Calculated properties

GW (G0W0 from PBE) run on ordered CdSe₀.₅Te₀.₅ (R3m) finished: calculated E_gap = 0.86 eV
BLYP run on double perovskite Ba₂ScNbO₆ finished: calculated E_gap = 2.56 eV
DFT (PBEsol) run on Y₂VPO₈ (I4̄m2), -3% equibiaxial strain in (001) finished: calculated E_gap = 3.02 eV
HSEsol run on cubic PbZrO₃ (Pm3̄m) finished: calculated E_gap = 3.38 eV